DFT results

Formula & Symmetry & Method & EFG V_zz (Ca) [×10²¹ V/m²] & EFG asymmetry parameter η at the Ca site & Size of the Ca NMR quadrupolar coupling C_Q [MHz] & Highest Ca NQR frequency [MHz] & EFG V_zz (In) [×10²¹ V/m²] & EFG asymmetry parameter η at the In site \\
\hline
trigonal Cs3CaIn2Br9 & P-3m1, no. 164 & r2SCAN+rVV10 & 0.12 & 0.00 & 0.120 & 0.026 & 0.61 & 0.00 \\